Calculated properties

compound  system  functional  remark  segregation energy at the most stable site, relative to a substitutional site in bulk RhAl (negative = favorable segregation) [eV]
RhAl (CsCl prototype), Σ5 (310)[001] symmetric tilt GB, Ni on Rh site  one segregated atom for every 0.84 nm² of boundary  RPBE  not checked against measurements  -0.56